monoclinic Bi2Se2Te (space group Cm); HSE06+D3(BJ) (remark: doubtful: it includes the strain energy of another functional's geometry); ΔH_mix relative to Bi2Te3 (R3m) and Bi2Se3 (R3m) -1.178 meV/atom